Simulation summary

Formula, Symmetry, System, Theory, Remark, Result
Zr2V2WRe, C2/m, -, PBE, -, density of states within about 0.2 eV of the Fermi level 0.821 states/eV per atom
Ag3Zn, Pm-3m, -, PBE, doubtful, density of states within about 0.2 eV of the Fermi level 0.268 states/eV per atom; mean Fermi velocity 12.11 10⁵ m/s
CoAgGe2, Pmn21, -, LDA, -, density of states within about 0.2 eV of the Fermi level 0.399 states/eV per atom
TaWN2, P3m1, -1% uniaxial strain along [0001], WC, -, density of states within about 0.2 eV of the Fermi level 0.719 states/eV per atom; mean Fermi velocity 2.893 10⁵ m/s
TaSbBr, -, sheet, r²SCAN, -, density of states within about 0.2 eV of the Fermi level 0.570 states/eV per atom
TaNiSi4, F222, -, WC, -, density of states within about 0.2 eV of the Fermi level 0.666 states/eV per atom
TiSi, Cmmm, +1% uniaxial strain along [001], PBE, -, density of states within about 0.2 eV of the Fermi level 0.562 states/eV per atom; mean Fermi velocity 4.687 10⁵ m/s
LaNiHgSi, Cmmm, +2% biaxial strain in the (001) plane, PBE, -, "density of states within about 0.2 eV of the Fermi level 0.704 states/eV per atom; energy relative to the unstrained cell 7.254 meV/atom; mean in-plane stress, positive in tension 2.674 GPa"
RuIrGeSi, P4mm, -1% biaxial strain in the (001) plane, r²SCAN, -, "density of states within about 0.2 eV of the Fermi level 0.367 states/eV per atom; mean Fermi velocity 6.127 10⁵ m/s; energy relative to the unstrained cell 3.361 meV/atom; mean in-plane stress, positive in tension -4.182 GPa"
Ti3SeS2, Cm, -0.8% uniaxial strain along [100], PBEsol, doubtful, density of states within about 0.2 eV of the Fermi level 0.191 states/eV per atom
IrMnO4, Cmmm, -, WC, not the ground state, density of states within about 0.2 eV of the Fermi level 0.516 states/eV per atom; spin polarisation near the Fermi level 27.11 %; largest spin moment on one atom 2.196 μB
Hf2MoNb2N5, I4mm, on the lattice of Hf2ZrNb2N5, r²SCAN, -, density of states within about 0.2 eV of the Fermi level 0.398 states/eV per atom